r2SCAN+rVV10 gives P4_2/mnm SnO2(100) covered by Fd-3m TiW(100) [bcc (100)] a shortest film–substrate distance of 1.89 Å and a potential step due to the interface dipole of -1.91 eV.
r2SCAN+rVV10 gives R-3m Bi(0001) on R-3c InF3(01-12) a shortest film–substrate distance of 2.64 Å and a potential step due to the interface dipole of -0.824 eV.
r2SCAN+rVV10 gives P-3m1 NiTe2(0001) on P-3m1 SnS2(0001) a shortest film–substrate distance of 3.75 Å and a potential step due to the interface dipole of -0.657 eV.
r2SCAN+rVV10 predicts that P4132 Nb3Al2C(110) on Pm-3m BaSnO3(110) has a shortest film–substrate distance of 1.77 Å and a potential step due to the interface dipole of -0.581 eV.
r2SCAN+rVV10 predicts that Fm-3m Al(100) on F-43m ZnSe(100), fit 2 has a shortest film–substrate distance of 2.65 Å and a potential step due to the interface dipole of -0.123 eV.
r2SCAN+rVV10 gives F-43m ZnTe(110) covered by P4_2/mnm CrO2(110) a shortest film–substrate distance of 1.94 Å and a potential step due to the interface dipole of 0.594 eV.
r2SCAN+rVV10 predicts that Fd-3m C(110) covered by R3c BaB2O4(11-20) has a shortest film–substrate distance of 1.39 Å.
r2SCAN+rVV10 gives P-43m Cu3NbSe4(100) covered by I4/mmm Ba2ZnN2(001) a shortest film–substrate distance of 1.84 Å.
r2SCAN+rVV10 predicts that P3_121 AlAsO4(01-12) covered by F-43m BeSe(110) has a shortest film–substrate distance of 1.45 Å.
r2SCAN+rVV10 predicts that F-43m ZnS(110) covered by Cmcm Pd3Te2(010) has a shortest film–substrate distance of 2.58 Å and a potential step due to the interface dipole of -0.364 eV.
r2SCAN+rVV10 predicts that P6_3mc GaN(11-20) covered by P4/mmm TiAl(101) has a shortest film–substrate distance of 1.95 Å and a potential step due to the interface dipole of -0.164 eV.
r2SCAN+rVV10 predicts that R-3m PdCoO2(0001) on F-43m AlSb(111)A, fit 3 has a shortest film–substrate distance of 2.41 Å and a potential step due to the interface dipole of 0.192 eV.